Calculated properties

PBE predicts that CuIr2 in I4/mmm, #139 has a lowest q = 0 optical phonon frequency ν_opt (minus sign if imaginary) of 133.2 1/cm.
PBEsol gives SiC (silicon carbide) in R-3m, #166 a G_Hill of 159.7 GPa, a Young's modulus (Voigt–Reuss–Hill average) of 377.9 GPa, a single-crystal elastic constant C11 of 466.1 GPa, a single-crystal elastic constant C12 of 80.32 GPa and a single-crystal elastic constant C13 of 49.00 GPa. Experimentally, SiC (α, P63mc) has a shear modulus of 191 GPa (polycrystal, dynamic resonance) and a Young's modulus of 480 GPa (ceramic, hot-pressed).
HSE06+D3(BJ) predicts that MgCdHF3 in Cmcm (+1.5% biaxial strain in the (001) plane, other dimensions held) has a calculated E_gap of 5.87 eV.
r2SCAN gives ordered K0.5Li0.5NbO3 in R3m, #160 ((0001) in-plane biaxial strain of +1.6%) (remark: doubtful) a hole effective mass (harmonic mean over directions) of 2.193 m₀.
RPBE gives Ba2O6ScTa in P4/mmm, #123 (ordered P4/mmm structure with 67% unlike-atom pairs) (remark: doubtful: it includes the strain energy of another functional's geometry) a formation energy per atom of -2.97 eV per atom.
PET-OMat-S (machine-learned potential) predicts that CoFeNi6 in Fm-3m has a G_Hill of 93.49 GPa, a Young's modulus (Voigt–Reuss–Hill average) of 236.9 GPa, a single-crystal elastic constant C11 of 244.7 GPa, a single-crystal elastic constant C12 of 131.8 GPa and a single-crystal elastic constant C44 of 131.1 GPa.
PBE predicts that O6PSbSr2 in Fm-3m, #225 has a mass density of 5.539 g cm⁻³, an avg. NN distance r_NN of 2.016 Å, a cell length a of 7.981 Å and a ⟨d⟩ from the Sr site to its 12 NNs of 2.832 Å.
PBE+D3(BJ) predicts that sulphotsumoite (Bi3STe2) ((0001) in-plane biaxial strain of -1.6%) has a V/N of 30.8 A^3/atom.